{"compound": "Sc2Se2O6ClF", "space_group": "Pm, #6", "method": "DFT (r2SCAN)", "mass density [g/cm³]": 3.294, "mean nearest-neighbour (NN) spacing [Å]": 1.827, "lattice parameter along the a axis [Å]": 4.927, "unit-cell edge length b [Å]": 6.613, "lattice parameter c [Å]": 6.216, "angle β between the conventional lattice vectors a and c [deg]": 97.50}
{"compound": "lead lanthanum niobium oxide (Pb2LaNbO6)", "space_group": "I4/m, #87", "method": "hybrid DFT (HSE06)", "mass density [g/cm³]": 8.062, "mean nearest-neighbour (NN) spacing [Å]": 2.152, "lattice parameter along the a axis [Å]": 5.945, "lattice parameter c [Å]": 8.652, "average distance from the Pb site to its 8 nearest neighbors [Å]": 2.805}
{"compound": "aluminum rhodium nickel carbide (AlRh2NiC)", "space_group": "P4/mmm, #123", "method": "DFT (r2SCAN)", "mass density [g/cm³]": 8.361, "mean nearest-neighbour (NN) spacing [Å]": 2.100, "lattice parameter along the a axis [Å]": 4.011, "lattice parameter c [Å]": 3.747, "average distance from the Al site to its 12 nearest neighbors [Å]": 2.775}
{"compound": "tin titanium fluoride (SnTiF6)", "space_group": "Fm-3m, #225", "method": "hybrid DFT (HSE06)", "mass density [g/cm³]": 2.983, "mean nearest-neighbour (NN) spacing [Å]": 1.939, "lattice parameter along the a axis [Å]": 8.548, "average distance from the Ti site to its 6 nearest neighbors [Å]": 1.873}
{"compound": "ordered Sr1.5Ca0.5AuSb", "space_group": "P-4m2, #115", "method": "hybrid DFT (HSE06)", "mass density [g/cm³]": 6.559, "mean nearest-neighbour (NN) spacing [Å]": 3.360, "lattice parameter along the a axis [Å]": 5.530, "lattice parameter c [Å]": 7.786, "mean Sr–neighbor distance (8 nearest neighbors) [Å]": 3.393, "mean Ca–neighbor distance (8 nearest neighbors) [Å]": 3.348}
{"compound": "TiSi4C5", "space_group": "R3m", "method": "DFT (r2SCAN)", "mass density [g/cm³]": 3.365, "mean nearest-neighbour (NN) spacing [Å]": 1.900, "lattice parameter along the a axis [Å]": 3.118, "lattice parameter c [Å]": 38.73, "average distance from the Ti site to its 4 nearest neighbors [Å]": 2.003}
{"compound": "ordered MgBe2Se0.5S2.5", "space_group": "P1, #1", "method": "DFT (r2SCAN)", "mass density [g/cm³]": 2.581, "mean nearest-neighbour (NN) spacing [Å]": 2.171, "lattice parameter along the a axis [Å]": 6.279, "unit-cell edge length b [Å]": 6.299, "lattice parameter c [Å]": 6.377, "mean Se–neighbor distance (2 nearest neighbors) [Å]": 2.241}
{"compound": "ordered Sn0.75Si0.25O2", "space_group": "C2/m, #12", "method": "DFT (r2SCAN)", "mass density [g/cm³]": 6.507, "mean nearest-neighbour (NN) spacing [Å]": 1.897, "lattice parameter along the a axis [Å]": 9.111, "unit-cell edge length b [Å]": 6.152, "lattice parameter c [Å]": 4.664, "angle β between the conventional lattice vectors a and c [deg]": 90.08}
{"compound": "NbTeS4", "space_group": "C2/m, #12", "method": "r²SCAN+D3(BJ)", "mass density [g/cm³]": 4.331, "mean nearest-neighbour (NN) spacing [Å]": 2.510, "lattice parameter along the a axis [Å]": 12.93, "unit-cell edge length b [Å]": 3.543, "lattice parameter c [Å]": 6.631, "angle β between the conventional lattice vectors a and c [deg]": 118.4}
{"compound": "Cr2ZrSiC4", "space_group": "P3m1, #156", "method": "DFT (r2SCAN)", "mass density [g/cm³]": 4.850, "mean nearest-neighbour (NN) spacing [Å]": 1.932, "lattice parameter along the a axis [Å]": 3.266, "lattice parameter c [Å]": 10.06, "average distance from the Zr site to its 4 nearest neighbors [Å]": 2.146}
{"compound": "ZnCd5S5Te", "space_group": "Cm, #8", "method": "DFT (r2SCAN)", "mass density [g/cm³]": 5.395, "mean nearest-neighbour (NN) spacing [Å]": 2.492, "lattice parameter along the a axis [Å]": 20.22, "unit-cell edge length b [Å]": 3.879, "lattice parameter c [Å]": 7.372, "angle β between the conventional lattice vectors a and c [deg]": 103.0}
{"compound": "Ta3Zr5 intermetallic", "space_group": "P4/mmm, #123", "method": "DFT (r2SCAN)", "mass density [g/cm³]": 9.864, "mean nearest-neighbour (NN) spacing [Å]": 2.959, "lattice parameter along the a axis [Å]": 3.450, "lattice parameter c [Å]": 14.13, "average distance from the Zr site to its 8 nearest neighbors [Å]": 3.046}
{"compound": "yttrium lutetium scandium oxide (YLu2ScO6)", "space_group": "P1, #1", "method": "DFT (PBEsol)", "mass density [g/cm³]": 7.178, "mean nearest-neighbour (NN) spacing [Å]": 2.124, "lattice parameter along the a axis [Å]": 6.442, "unit-cell edge length b [Å]": 6.458, "lattice parameter c [Å]": 6.460, "average distance from the Lu site to its 6 nearest neighbors [Å]": 2.229}
{"compound": "HfGeSe4", "space_group": "I41/a, #88", "method": "DFT (r2SCAN)", "mass density [g/cm³]": 6.873, "mean nearest-neighbour (NN) spacing [Å]": 2.479, "lattice parameter along the a axis [Å]": 6.267, "lattice parameter c [Å]": 13.95, "mean distance between the Se site and its first-shell neighbors [Å]": 2.434}
{"compound": "PbGe3Si2N8", "space_group": "R-3m", "method": "DFT (r2SCAN)", "mass density [g/cm³]": 6.904, "mean nearest-neighbour (NN) spacing [Å]": 1.881, "lattice parameter along the a axis [Å]": 5.840, "lattice parameter c [Å]": 14.49, "average distance from the Pb site to its 6 nearest neighbors [Å]": 2.168}
{"compound": "ordered Si0.25Ge0.75", "space_group": "I-42d, #122", "method": "DFT (r2SCAN)", "mass density [g/cm³]": 4.631, "mean nearest-neighbour (NN) spacing [Å]": 2.416, "lattice parameter along the a axis [Å]": 5.608, "lattice parameter c [Å]": 11.22, "average distance from the Si site to its 4 nearest neighbors [Å]": 2.403}